First-principles data

Crystal & Space group & Case & Theory & Remark & Defect concentration n$_{d}$ that lowers κ$_{L}$ by 10% at 300 K [cm⁻³] & Defect concentration n$_{d}$ that lowers κ$_{L}$ by 50% at 300 K [cm⁻³] \\
\hline
zinc-blende SiC & - & selenium-on-carbon substitution (SeC), +2 charge state, excluding phonon scattering by free carriers & HSE06 (partly with r2SCAN force constants) + T-matrix and Boltzmann transport & the same calculation in r2SCAN missed its lab check on dopants that give free carriers; the defect's scattering is probably a little low; may not be converged in the phonon mesh & 2.3e+18 & 5.4e+19 \\
wurtzite AlN & P63mc & Zn on Al's site, charge -1, no free-carrier scattering, averaged over directions & HSE06 (partly with r2SCAN force constants) + T-matrix and Boltzmann transport & the same calculation in r2SCAN missed its lab check on dopants that give free carriers; the defect's scattering is probably a little low & 5.1e+18 & 9.3e+19 \\